reaction Ru(CH3NC(CH3)NCH2)(Me-amd)(CO)2* → Ru(Me-amd)(CO)2* + CH3NC(CH3)NCH2* on Al/Ru-terminated RuAl(110), Me-amd: N,N'-dimethylacetamidinate by optB88-vdW//rev-vdW-DF2 (remark: the same calculation in rev-vdW-DF2 missed its lab check; the barrier may be far too high, as the path may not begin at the reactant's lowest pose) -> activation barrier from the adsorbed reactant 0.81 eV
H2O adsorbed on the Mo(110) surface precovered with 1.8 × 10^14 CH2CHCHCH2/cm², 1.12 nm² cell by optB88-vdW//rev-vdW-DF2 (remark: the same calculation in rev-vdW-DF2 missed its lab check on clean surfaces; the layer has a lower arrangement that the search missed) -> adsorption energy (negative if bound) -0.59 eV, change in adsorption energy from the clean surface (positive if weaker) 0.09 eV
amorphous InGaZnO4 with 6.9 OH/nm², band of the Si-O stretch of O bonded to Ga and Si (one mode per cell) at the reacting site after the step O-H* + Si2Cl6 → O-Si(SiCl3)Cl2* + HCl (SiCl3 = trichlorosilyl), 1.2 nm² cell by r2SCAN+rVV10 (remark: not checked against measurements; one small patch, and a learned potential made the glass; the product may have lower forms) -> infrared intensity (per cell, field normal to the surface) 35 km/mol
Rh(C2H4)2(acac) adsorbed on Rh(211) precovered with 7.9 O per nm², 1.78 nm² cell, acac: acetylacetonate by optB88-vdW//rev-vdW-DF2 (remark: the same calculation in rev-vdW-DF2 missed its lab check on clean surfaces; the surface itself rearranges) -> adsorption energy (negative if bound) -1.98 eV
reaction Cu(Me-amd)* + H* → Cu* + HMe-amd* on Al/Cu-terminated η2-CuAl(001) (axes b < c < a), HMe-amd: N,N'-dimethylacetamidine, Me-amd: N,N'-dimethylacetamidinate by optB88-vdW//rev-vdW-DF2 (remark: the same calculation in rev-vdW-DF2 missed its lab check; the saddle is only one stage's, and another may be higher; DFT didn't follow the whole path) -> activation barrier from the separately adsorbed reactants 1.46 eV
cubic boron nitride, N on the B site (N_{B}), net spin 1 μB at charge +1 and 0 μB at charge 0 by HISS (remark: such barriers missed their lab check, and real ones can be far lower) -> Marcus capture barrier (electron capture at charge +1) 1.43 eV, classical capture barrier from the configuration-coordinate curves (hole capture at charge 0) 1.19 eV, Marcus capture barrier (hole capture at charge 0) 1.06 eV
reaction Si3H8* → SiH3SiHSiH3* + H* on Si-terminated PtSi(011) (axes b < a < c) precovered with 5.1 F per nm², 1.58 nm² cell by optB88-vdW//rev-vdW-DF2 (remark: the same calculation in rev-vdW-DF2 missed its lab check on clean surfaces' barriers; it may split as it lands) -> activation barrier from the adsorbed reactant 0.44 eV
Ba-substituted polar orthorhombic Hf0.25Zr0.75O2 with Ba on 3.12% of cation sites and 1.56% of the O sites vacant to compensate it, stress-free, one quasi-random Zr24Hf7BaO63 cell by r2SCAN+rVV10 -> effective coordination number of Ba 7.0, mean bond length of Ba 2.600 Å, effective coordination number of Zr 6.6, mean bond length of Zr 2.143 Å, effective coordination number of Hf 6.7, mean bond length of Hf 2.132 Å
Ti(0001) with 0.8 I/nm² on the terrace, etch step *Ti + *I → TiI(g) (the Ti is an adatom, and takes I from the terrace), 1.19 nm² cell by RPBE//r2SCAN+rVV10 (remark: not checked against measurements; its electronic state is in doubt; r2SCAN+rVV10's magnetism here may be an artefact) -> activation barrier 0.06 eV, reverse barrier (from the adsorbed products) 0.15 eV
amorphous In-Ga oxide (In:Ga = 1:5), Ga atom (bonded to 5 O; to 4 O without the defect; 3.03 Å from the defect) at an O vacancy holding one H (charge +1; as H on metal; the missing O was bonded to 1 In and 2 Ga; nearest metals Ga at 1.8 Å, In at 2.3 Å, Ga at 3.0 Å, Ga at 3.6 Å and Ga at 3.7 Å) by HSE06 on r2SCAN geometries (remark: such values missed their lab check; a learned potential made the glass; includes a lasting rearrangement of the glass) -> quadrupole coupling C_Q of ⁷¹Ga -26.9 MHz
B substituting for Ta in amorphous Ta4N, mean over sites by DFT (r2SCAN) (remark: not checked against measurements; a learned potential made the glass) -> substitution energy (against bulk B and bulk Ta) 0.88 eV
reaction of the F⁻ anion with Ge(OGeH3)2(OH)–OGeH3 (model compound for GeO2) that cleaves the Ge–O linkage in water, 3 further explicit waters, etchant at 1 mol/L, associative path by r2SCAN-D4/SMD//B3LYP-D4 (remark: this method missed its lab check) -> Gibbs energy of the product complex relative to the separated reactants (25 °C) 11.3 kJ/mol
reaction AlH3(N(CH3)3)* → AlH3* + N(CH3)3* on Al-terminated γ-TiAl(110) precovered with 17.5 Al per nm², 1.37 nm² cell by harmonic transition-state theory on RPBE//rev-vdW-DF2 (remark: may be too fast, as any rise to the separated fragments isn't counted) -> log10 of the forward rate constant in s⁻¹ (200 °C) 5.7, log10 of the forward rate constant in s⁻¹ (300 °C) 7.1, log10 of the forward rate constant in s⁻¹ (400 °C) 8.0, log10 of the reaction probability per collision from the gas (300 °C) -6.4
conversion of HF + Sn(OH)(CH3)2(OSn(OH)2(CH3)) to SnF(OH)(CH3)2 + Sn(OH)3(CH3) in water, undissociated molecules at 1 mol/L in pure water, no explicit solvent by ωB97M-V/SMD//B3LYP-D4 (remark: checked against only a few measurements; the continuum hydrates HF too weakly) -> Gibbs energy of reaction at 25 °C -50.5 kJ/mol, electronic energy of reaction -29.8 kJ/mol
monoclinic ZrO2(-111), initially bare, with O replaced by 2 F at 6.8 per nm², recoil ejection of ZrF from the surface, kick along the outward normal to the group ZrF as a whole with ligands that it shared with its neighbours, which has 4 Zr-O, 3 Zr-F and 1 F-Zr bonds to the surface and whose Zr lies 2.95 Å below the highest atom, 1.33 nm² cell at 0 K by DFT (r2SCAN) -> mean length of its Zr-O bonds to the surface (before the kick) 2.13 Å, mean length of its Zr-F bonds to the surface (before the kick) 2.35 Å, length of its F-Zr bond to the surface (before the kick) 2.22 Å, Zr-F bond length within the group (before the kick) 2.02 Å, total Bader charge of the group (before the kick) 1.99 e, Bader charge of the kicked Zr (before the kick) 2.72 e
a-In–Ga–Zn–O with cation ratio In:Ga:Zn = 1:3:6, O atom (bonded to 1 Ga and 2 Zn; 3.24 Å from the defect) at an O vacancy (charge +2; the missing O was bonded to 4 Zn; nearest metals Zn at 2.4 Å, Zn at 2.8 Å, Zn at 3.0 Å, Zn at 3.1 Å and Ga at 3.6 Å) by HSE06 on r2SCAN geometries (remark: such values missed their lab check; a learned potential made the glass; includes a lasting rearrangement of the glass) -> quadrupole coupling C_Q of ¹⁷O 2.76 MHz
amorphous gallium zinc oxide with an atomic Ga:Zn ratio of 1:1, Ga atom (bonded to 4 O at 1.79 to 1.93 Å), defect-free, quenched sample 4 by DFT (r2SCAN) (remark: such values missed their lab check; a learned potential made the glass) -> quadrupole coupling C_Q of ⁷¹Ga -25.5 MHz, field-gradient asymmetry η 0.07
the reaction AlH(CH3)2* → Al(CH3)2* + H* on Al/Rh-terminated RhAl(110) precovered with 7.9 CH3 per nm², 1.01 nm² cell by r2SCAN+rVV10//rev-vdW-DF2 (remark: the same calculation in rev-vdW-DF2 missed its lab check on clean surfaces' barriers; the surface itself rearranges; the layer rearranges into a higher form than its reference, and a lower one may exist) -> activation barrier from the adsorbed reactant 0.03 eV, reverse activation barrier from the separately adsorbed products 0.93 eV
reaction N2H4* → NH2NH* + H* on Ir(211) precovered with 1.6 hfac per nm², 1.82 nm² cell, hfac: hexafluoroacetylacetonate by r2SCAN+rVV10//rev-vdW-DF2 (remark: the same calculation in rev-vdW-DF2 missed its lab check on clean surfaces' barriers) -> activation barrier from the adsorbed reactant 1.08 eV, reverse activation barrier from the separately adsorbed products 1.05 eV
one Cl atom on free-standing graphene with one N_4V_2 centre (a divacancy whose 4 rim atoms are N) by r2SCAN+rVV10 (remark: barely checked against measurements; a lower site may be missing) -> binding energy (at its deepest site, against the free atom, positive if bound) 0.79 eV, energy relative to ½ Cl2 (at its deepest site) 0.50 eV, energy relative to an adatom on the pristine sheet (at its deepest site) 0.10 eV
monoclinic HfO2 in P21/c, Ba on Hf's site next to Nb on Hf's site, charge -2, spin 1/2, about C1 symmetry, nucleus: Nb with 7 O at 1.92 to 2.38 Å, part of the defect and with the most spin by PBEsol on HSE06 geometries (remark: transition-metal guests' couplings missed their lab check; much of the isotropic part may be the PAW potential's error; the PAW potential put a test molecule's isotropic part far off; the orbital term is left out, and may be large) -> isotropic ⁹³Nb hyperfine coupling a -147 MHz
(0001) surface of α-Al2O3, hydroxylated with 15.3 bridging OH per nm², reaction O-H* + O-In(OH)2* → (O)2In(OH)* + H2O (condensation; following O-H* + InMe3 → O-InMe2* + CH4 and then O-InMe2* + H2O → O-InMe(OH)* + CH4 and then O-InMe(OH)* + H2O → O-In(OH)2* + CH4; the grafted In is bonded to one O and two OH of the surface), 1.37 nm² cell by RPBE//r2SCAN+rVV10 (remark: not checked against measurements) -> activation barrier 0.77 eV, reverse barrier (from the adsorbed products) 0.18 eV, overall barrier (largest rise from any state to a later one, desorption included) 0.84 eV
substitutional Sc at the Zr site 4.3 Å below the Si-terminated ZrSi2(021) surface, axes c < a < b by r2SCAN+rVV10 on rescaled rev-vdW-DF2 geometries (remark: the same calculation in rev-vdW-DF2 missed its lab check on pure metals) -> substitution energy (Sc taken from solid Sc, Zr returned to solid Zr) 0.46 eV, segregation energy (from the like site 4.6 Å deep, negative if this site is favored) 0.05 eV
β-Ga2O3 in C2/m, Hf on Ga's site next to Mg on Ga's site, charge +1, spin 1/2, on the Ga site with 6 O at a mean 2.00 Å and the Ga site with 6 O at a mean 2.00 Å, about C1 symmetry by hybrid DFT (HSE06) -> net spin on all the Ga atoms -0.01 electrons, net spin on all the Hf atoms 0.00 electrons, net spin on all the Mg atoms 0.00 electrons, net spin on all the O atoms 1.02 electrons